B diffusion along the Σ7 (321)[-111] symmetric tilt grain boundary in bcc Mo by PBEsol (remark: the same calculation in r2SCAN missed its lab check) -> E$_m$(B_i) along [$\bar{1}$11] 0.78 eV, E$_m$(B_i) along [1$\bar{4}$5] 3.48 eV
B diffusion along the coincidence interface of Cu(111) with β-Si3N4(0001), matched at 9:1 surface cells, rotated by 0°, Si3N4 strained by -0.3% and -0.3% by PBEsol (remark: the same calculation in r2SCAN missed its lab check; an idealized interface; a path might leave an antisite behind) -> E$_m$(B_i) along [$\bar{1}$01] 1.16 eV, E$_m$(B_i) along [1$\bar{2}$1] 1.16 eV